* tetragonal Mo$_2$Ta (space group P4/mmm), (110) face, 6.7 Å slab: LDA density of states within about 0.2 eV of the Fermi level 1.196 states/eV per atom
* tetragonal Ni$_2$LaSi$_2$ (space group P4/nmm), neutral La vacancy, 30-atom simulation cell, with respect to the elemental phases: HSE06 (remark: doubtful: it includes the strain energy of another functional's geometry) defect formation energy 4.9 eV
* orthorhombic La$_3$SiN$_3$O$_2$ (space group Fmm2), P atom occupying an O lattice site (14-fold site), 1/8 substitution: r2SCAN lattice constant a 9.958 Å, lattice constant b 11.05 Å, lattice constant c 9.911 Å, mean distance from the doped site to its 14 nearest neighbours 3.201 Å, change in volume per atom 5.791 %
* orthorhombic SnPd$_2$Ba$_5$ (space group Fmmm), neutral Pd vacancy (site 2 of 2), 32-atom supercell: MS1 (remark: doubtful: the moment doesn't fit the electron count, so bands are partly filled on this k-mesh) theoretical gap between filled and empty levels 0.000 eV
* trigonal H$_6$Cu$_3$ZnO$_6$Cl$_2$ (space group P$\bar{3}$m1), neutral Zn-on-Cu antisite defect, 36-atom supercell: PBEsol+DMFT largest lasting moment of a d shell in the paramagnet 0.891 μB, largest instantaneous moment of a d shell 0.952 μB
* Mn2FeRuNi2Ga2 (space group P-4m2): LDA net moment 1.0 μB/atom
* Y2GaTe (space group Cmcm), (001) surface, 8.2 Å film: HISS (remark: doubtful: it includes the strain energy of another functional's geometry) surface energy 1.1 J/m2
* orthorhombic vanadium(IV) oxybromide (space group Immm), 2D sheet, 1L: PBEsol+DMFT theoretical band gap 0.3 eV
* hexagonal Cd$_2$Yb (space group P6$_3$/mmc), (10$\bar{1}$0) face, 10.2 Å slab: PBEsol surface energy 0.9 J/m2
* monoclinic La$_4$N$_2$SSe$_2$ (space group C2/m): PET-OMat-S (machine-learned potential) (remark: without LO-TO splitting) top optical phonon 550 cm-1
* tetragonal ZnTiZr$_4$ (space group P4/mmm): WC (remark: doubtful: it includes the strain energy of another functional's geometry) energy of formation 0.0 eV/atom
* Ti2AlC MAX phase (space group P63/mmc), W substituting for Ti, 1 in 16: MS-B86bl density of states within about 0.4 eV of the Fermi level 0.380 states/eV per atom
* tetragonal Pt$_8$Fe (space group I4/mmm): r2SCAN lattice constant a 8.324 Å, lattice constant c 3.901 Å, density 19.86 g/cm³, mean distance to the nearest neighbour 2.721 Å, shortest distance between two atoms 2.702 Å
* monoclinic Ti$_2$HfTe$_2$Se$_4$ (space group C2/c): rev-vdW-DF2 density of states within about 0.4 eV of the Fermi level 0.424 states/eV per atom, energy of mixing from HfTi2Se6 and HfTi2Te6 in the P-31c structure 7.955 meV/atom
* rhombohedral SnGe$_3$ (space group R3m), neutral Sn self-interstitial, 32-atom supercell: LDA density of states within about 0.4 eV of the Fermi level 0.171 states/eV per atom
* monoclinic Al$_6$NP$_4$As (space group Pm), neutral P vacancy (site 1 of 4), 24-atom simulation cell, with respect to the elemental phases: mBEEF (remark: doubtful: it includes the strain energy of another functional's geometry) defect formation energy 3.6 eV